{"compound": "α-cristobalite SiO₂(101) surface with 4.9 single silanol groups per nm²", "system": "C atom (in C2H4O; bonded to 3 H and C) of reacted MeCHO (turned into C2H5O2 (with OH from the slab, on Si)), coverage 0.61 per nm²", "method": "r2SCAN+rVV10", "remark": "other products may be lower", "r(C-H) [Å]": 1.09, "r(C-C) [Å]": 1.51, "height along the surface normal, measured from the adsorbate-free slab's topmost heavy atom [Å]": 1.7}
{"compound": "(2×2)-O/Ru(0001) (0.25 ML, hcp hollow)", "system": "C atom (in C8H13Pt; bonded to 3 H and Pt; one of 2 alike) of the adsorbed product of the step Pt(MeCp)Me3 → Pt(MeCp)Me2* + Me*, coverage 0.99 per nm²", "method": "r2SCAN+rVV10", "remark": "the product may have lower forms", "r(C-H) [Å]": 1.09, "r(C-Pt) [Å]": 2.08, "height along the surface normal, measured from the adsorbate-free slab's topmost heavy atom [Å]": 1.8}
{"compound": "Ir(111), with a quarter layer of O in fcc hollows (2×2)", "system": "C atom (in CH3; bonded to 3 H, and to O of the surface) of reacted SiMe3(NMe2) (split into C4H12NSi (on Ir and O) and CH3 (on O)), coverage 0.98 per nm²", "method": "r2SCAN+rVV10", "remark": "other products may be lower", "r(C-H) [Å]": 1.09, "length of the C-O bond to the substrate [Å]": 1.44, "height along the surface normal, measured from the adsorbate-free slab's topmost heavy atom [Å]": 1.7}
{"compound": "amorphous HfO₂ bearing 6.7 fluorine atoms per square nanometer", "system": "C atom (in C2H3O2; bonded to 3 H and C) of reacted acetic acid (split into C2H3O2 (on Hf) and H (on O)), coverage 0.84 per nm²", "method": "r2SCAN+rVV10", "remark": "one small patch, and a learned potential made the glass; the surface is metastable, as it has a lower form; other products may be lower", "r(C-H) [Å]": 1.09, "r(C-C) [Å]": 1.49, "height along the surface normal, measured from the adsorbate-free slab's topmost heavy atom [Å]": 1.0}
{"compound": "H-terminated Si(110) (one H per top-layer Si atom)", "system": "C atom (in C2H5; bonded to 3 H and C) of reacted C2H4 (turned into C2H5 (with H from the slab, on Si)), coverage 0.80 per nm²", "method": "r2SCAN+rVV10", "remark": "other products may be lower", "r(C-H) [Å]": 1.09, "r(C-C) [Å]": 1.53, "height along the surface normal, measured from the adsorbate-free slab's topmost heavy atom [Å]": 2.9}
{"compound": "TiO₂(001) (anatase, hydroxylated, terminal OH at 4.7 nm⁻²)", "system": "C atom (in C2H5S; bonded to 2 H, C and S) of the adsorbed product of the step OH* + EtSH → SEt* + H2O, coverage 0.78 per nm²", "method": "r2SCAN+rVV10", "remark": "the real surface's full reconstruction is left out; the product may have lower forms", "r(C-H) [Å]": 1.09, "r(C-C) [Å]": 1.52, "r(C-S) [Å]": 1.84, "height along the surface normal, measured from the adsorbate-free slab's topmost heavy atom [Å]": 1.5}
{"compound": "amorphous Al₂O₃ bearing 7.2 fluorine atoms per square nanometer", "system": "C atom (bonded to 3 H and In; one of 2 alike) of intact adsorbed InMe3, coverage 0.90 per nm²", "method": "r2SCAN+rVV10", "remark": "one small patch, and a learned potential made the glass; the surface is metastable, as it has a lower form; at best metastable, as a reacted form is lower; a bond of the surface opens", "r(C-H) [Å]": 1.09, "r(C-In) [Å]": 2.13, "height along the surface normal, measured from the adsorbate-free slab's topmost heavy atom [Å]": 2.5}
{"compound": "bare W(110)", "system": "C atom (in C2H6N; bonded to 3 H and N; one of 4 alike) of reacted Sn(NMe2)4 (split into C4H12N2Sn (on W) and 2 × C2H6N (on W)), coverage 0.88 per nm²", "method": "r2SCAN+rVV10", "remark": "other products may be lower", "r(C-H) [Å]": 1.10, "r(C-N) [Å]": 1.47, "height along the surface normal, measured from the adsorbate-free slab's topmost heavy atom [Å]": 2.8}